compound & symmetry & method & result \\
\hline
CaSn3(P2O7)2 & P21/c & r2SCAN & Vzz(Ca) -4.56 ×10²¹ V/m²; Ca quadrupolar asymmetry parameter ηQ 0.56; Ca quadrupolar coupling magnitude 4.50 MHz; highest nuclear quadrupole resonance frequency of calcium 0.932 MHz \\
NaLiZn2H6 & C2/c & r2SCAN & Vzz(Na) 0.47 ×10²¹ V/m²; Na quadrupolar asymmetry parameter ηQ 0.45; Na quadrupolar coupling magnitude 1.19 MHz; highest nuclear quadrupole resonance frequency of sodium 0.613 MHz; Vzz(Li) -0.175 ×10²¹ V/m²; Li quadrupolar asymmetry parameter ηQ 0.24 \\
Mg₆Ag₅Ge & P2/m & r2SCAN & Vzz(Ge) 1.72 ×10²¹ V/m²; Ge quadrupolar asymmetry parameter ηQ 1; Ge quadrupolar coupling magnitude 8.17 MHz; highest nuclear quadrupole resonance frequency of germanium 1.24 MHz \\
Nb3GeB & Cmcm & r2SCAN & Vzz(Ge) 1.63 ×10²¹ V/m²; Ge quadrupolar asymmetry parameter ηQ 0.24; Ge quadrupolar coupling magnitude 7.73 MHz; highest nuclear quadrupole resonance frequency of germanium 1.28 MHz; Vzz(B) -0.25 ×10²¹ V/m²; B quadrupolar asymmetry parameter ηQ 0.41 \\
La₃Pt₃Bi₄ & I-43d & r2SCAN+rVV10 & Vzz(La) 6.41 ×10²¹ V/m²; La quadrupolar asymmetry parameter ηQ 0.00; La quadrupolar coupling magnitude 31.9 MHz; highest nuclear quadrupole resonance frequency of lanthanum 6.84 MHz; Vzz(Bi) -45.0 ×10²¹ V/m²; Bi quadrupolar asymmetry parameter ηQ 0.00 \\
BiMn(BO₃)₂ & P-1 & r2SCAN+U & Vzz(Bi) -19.6 ×10²¹ V/m²; Bi quadrupolar asymmetry parameter ηQ 0.11; Bi quadrupolar coupling magnitude 200 MHz; highest nuclear quadrupole resonance frequency of bismuth 33.3 MHz; Vzz(Mn) -5.15 ×10²¹ V/m²; Mn quadrupolar asymmetry parameter ηQ 0.15 \\
KNdGeS₄ & P2₁ & r2SCAN+rVV10 & Vzz(K) 0.83 ×10²¹ V/m²; K quadrupolar asymmetry parameter ηQ 0.23; K quadrupolar coupling magnitude 1.21 MHz; highest nuclear quadrupole resonance frequency of potassium 0.610 MHz; Vzz(Ge) -3.03 ×10²¹ V/m²; Ge quadrupolar asymmetry parameter ηQ 0.56 \\
LaCuAl2Si & I4mm & r2SCAN & Vzz(La) 6.56 ×10²¹ V/m²; La quadrupolar asymmetry parameter ηQ 0.00; La quadrupolar coupling magnitude 32.7 MHz; highest nuclear quadrupole resonance frequency of lanthanum 7.00 MHz; Vzz(Cu) 0.72 ×10²¹ V/m²; Cu quadrupolar asymmetry parameter ηQ 0.00 \\
AgCoS2 & P63/mmc & r2SCAN & Vzz(Ag) -20.4 ×10²¹ V/m²; Ag quadrupolar asymmetry parameter ηQ 0.00; Vzz(Co) 3.47 ×10²¹ V/m²; Co quadrupolar asymmetry parameter ηQ 0.00; Co quadrupolar coupling magnitude 35.3 MHz; highest nuclear quadrupole resonance frequency of cobalt 7.56 MHz \\
VIrGe & P-6m2 & r2SCAN & Vzz(V) -2.30 ×10²¹ V/m²; V quadrupolar asymmetry parameter ηQ 0.00; V quadrupolar coupling magnitude 2.89 MHz; highest nuclear quadrupole resonance frequency of vanadium 0.620 MHz; Vzz(Ge) 16.8 ×10²¹ V/m²; Ge quadrupolar asymmetry parameter ηQ 0.00 \\
CrPd₆Cu₂ & C2/m & r2SCAN & Vzz(Cr) -2.02 ×10²¹ V/m²; Cr quadrupolar asymmetry parameter ηQ 0.84; Cr quadrupolar coupling magnitude 7.34 MHz; highest nuclear quadrupole resonance frequency of chromium 4.08 MHz; Vzz(Cu) -0.94 ×10²¹ V/m²; Cu quadrupolar asymmetry parameter ηQ 0.29 \\
Zr10GeBi6 & P-31m & r2SCAN & Vzz(Ge) -2.52 ×10²¹ V/m²; Ge quadrupolar asymmetry parameter ηQ 0.00; Ge quadrupolar coupling magnitude 11.9 MHz; highest nuclear quadrupole resonance frequency of germanium 1.99 MHz; Vzz(Bi) -18.6 ×10²¹ V/m²; Bi quadrupolar asymmetry parameter ηQ 1 \\